DFT results

Crystal, Space group, Functional, Remark, ΔH_mix relative to NiAl (Pm-3m) and NiGe (Pm-3m) [meV per atom]
Ni2AlGe, #123, r2SCAN meta-GGA, doubtful: the cell and its end members may not have kept one structure, -24.89